Simulation summary

PBE0 gives rhombohedral Mn3CdLi2O8 (R-3m) a calculated largest Eg near the Fermi energy of 3.667 eV, a calculated energy gap between occupied and unoccupied states of 3.667 eV and a maximum atom-resolved spin moment of 2.702 Bohr magnetons. HSE06@PBE gives a neutral phosphorus-on-antimony antisite (P_Sb) in monoclinic ordered AlSb0.25P0.25As0.5 (Pm) (32-atom simulation cell) a calculated largest Eg near the Fermi energy of 1.511 eV and a calculated energy gap between occupied and unoccupied states of 1.511 eV.